DFT results

I-Si(100) surface (2×1, 1 I on each dimer atom), etch step F2(g) → F (on a further I) + F (on a further I), with none of the surface's bonds parted, and I-I formed (the first reaction of F2 near the Si-Si dimer bond of (*Si)2(*SiI)SiI), simulation box with 1.18 nm² in-plane area | HSE06-D3(BJ)//r²SCAN+rVV10 (remark: includes the strain of a crowded layer; its k-points omit Γ, so the gap may be too wide) | calculated HOMO–LUMO gap of the thin slab before the step, including surface states 1.84 eV | pre-reaction highest occupied energy level of the slab with respect to vacuum -5.86 eV | lowest unoccupied level of the slab relative to the vacuum level before reaction -4.01 eV | calculated electronic gap of the thin slab model with surface-bound products, counting surface states 1.57 eV
β-Si$_3$N$_4$(10$\bar{1}$0) surface with 4.5 NH$_2$ groups and 4.5 NH groups per nm², etch step (*N)2SiF2 + HF(g) → (*N)SiF3 + *NH (HF breaking the Si-N back bond, with a neighbouring group of the surface as the proton's relay; once the site has reacted with 1 HF), simulation box with 1.32 nm² in-plane area | HSE06-D3(BJ)//r²SCAN+rVV10 | calculated HOMO–LUMO gap of the thin slab before the step, including surface states 4.73 eV | pre-reaction highest occupied energy level of the slab with respect to vacuum -5.59 eV | lowest unoccupied level of the slab relative to the vacuum level before reaction -0.86 eV | calculated electronic gap of the thin slab model with surface-bound products, counting surface states 4.57 eV